DFT results

## amorphous InGaZnO4 (a-InGaZnO4), O atom (bonded to 1 Ga and 2 Zn; 2.90 Å from the defect) at an O vacancy holding one H (charge +1; as H on metal; the missing O was bonded to 1 In and 3 Zn; nearest metals Zn at 1.8 Å, Zn at 2.0 Å, In at 2.2 Å, Zn at 2.6 Å and Ga at 3.3 Å)
LAK on r²SCAN geometries results
remark: such values missed their lab check; a learned potential made the glass
C_Q(¹⁷O): 5.26 MHz

## wurtzite AlN with Ca on 16.7% of the cation sites and Si on 16.7% of the cation sites, (0001) film at +3% biaxial strain, one quasi-random Al32Ca8Si8N48 cell, single domain
DFT-r2SCAN results
remark: not checked against measurements
piezoelectric stress constant e33: 1.61 C/m²
piezoelectric stress constant e31: -0.30 C/m²
piezoelectric stress constant e15: -0.09 C/m²
e31,f: -0.91 C/m²